First-principles data

## Ta(110) (clean surface), surface Ta atom (bonded to 10 Ta, and to O of the adsorbate; level with the adsorbate-free surface's top heavy atom; one of 2 alike) beside reacted MeOH (split into CH3O (on Ta) and H (on Ta)), surface concentration Γ = 0.81 nm⁻²
r2SCAN+rVV10 results
remark: other products may be lower
smallest bonded Ta–Ta distance: 2.79 Å
length of the longest tantalum–tantalum bond: 3.30 Å
d(Ta–O_ads): 2.21 Å